DFT results

Ag$_{8}$In$_{3}$La$_{4}$Mg in Pm-3m; DFT (PBE) (remark: doubtful: the cell and its end members may not have kept one structure); E$_{mix}$ (ref. LaAg$_{2}$In and LaAg$_{2}$Mg, both Fm-3m): 2.312 meV/atom